Computed values

non-crystalline Al₂O₃ carrying 7.2 OH per nm² of surface, I atom (bonded to Hf; one of 3 alike) of intact adsorbed HfI4, surface concentration Γ = 0.90 nm⁻²
functional: HSE06 ΔSCF on r2SCAN+rVV10 geometries
remark: its lab check passed, but had no case like this; one small patch, and a learned potential made the glass; the surface is metastable, as it has a lower form; a bond of the surface opens
binding energy E_b of the iodine 3d5/2 level with respect to the vacuum level of the surface without adsorbates (calibrated to one measured line): 623.34 eV